Simulation summary

r²SCAN predicts that MgZn3SeTe3 [R3m] has a m<sub>e</sub>* of 0.13 m_e.
LDA+SOC gives NaK<sub>3</sub>ZrSe<sub>4</sub> [No. 215] a m<sub>e</sub>* of 0.86 m_e.
DFT-LDA gives Mg<sub>2</sub>ZnBN<sub>3</sub> [No. 194] a m<sub>e</sub>* of 0.23 m_e.
PBEsol+D3(BJ) gives Mg<sub>4</sub>SnGeO<sub>8</sub> [No. 216] a m<sub>e</sub>* of 0.29 m_e.
GGA-PBEsol gives InAl2P2Sb [Imm2] (remark: doubtful: the gap is so narrow that the bands may be inverted) a m<sub>e</sub>* of 0.33 m_e.
r²SCAN predicts that Pb4S3Se [Pmmm] (remark: doubtful) has a m<sub>e</sub>* of 0.18 m_e.
AM05 predicts that YLuTa2O8 [C2] has a m<sub>e</sub>* of 1.30 m_e.
HISS gives Ba4SnGeSeS7 [P1] (remark: doubtful) a m<sub>e</sub>* of 0.80 m_e.
vdW-DF gives Ca<sub>2</sub>Li<sub>2</sub>SeTeF<sub>2</sub> [No. 99] a m<sub>e</sub>* of 0.38 m_e.
PBEsol+D3 gives MgGeN2 [R-3m] a m<sub>e</sub>* of 0.39 m_e.
mBJ gives Cs<sub>2</sub>NaAlF<sub>6</sub> [No. 225] a m<sub>e</sub>* of 0.77 m_e.
HSE predicts that CuInGeTe<sub>3</sub>Se [No. 1] has a m<sub>e</sub>* of 0.29 m_e.
r2SCAN+D3(BJ) predicts that AuC2N3 [Cmcm] has a m<sub>e</sub>* of 0.27 m_e.
AM05 predicts that MgHgZn<sub>2</sub>Te<sub>4</sub> [No. 121] has a m<sub>e</sub>* of 0.08 m_e.
HLE17 predicts that CaAl2As2 [R-3m] has a m<sub>e</sub>* of 0.43 m_e.
r²SCAN gives La<sub>6</sub>IrO<sub>12</sub> [No. 148] (remark: doubtful) a m<sub>e</sub>* of 3.62 m_e.